Simulation summary

Task: estimate the r²SCAN+rVV10 result for the etch step (*Si)(*SiF)SiF2 + H2O(g) → (*Si)SiF2(OH) + *SiHF (H2O breaking the Si-Si chain bond; once the site has reacted with 1 F2) on Si(110) surface with each topmost Si atom bonded to one F atom (1.25 nm² cell).
Answer: barrier ZPE correction (referenced to the adsorbed initial state) -0.11 eV, ZPE(TS) − ZPE(separated reactants) -0.02 eV, ZPE correction to the reactant adsorption energy 0.09 eV and ΔE_ZPE for forming the product from the separated reactants 0.05 eV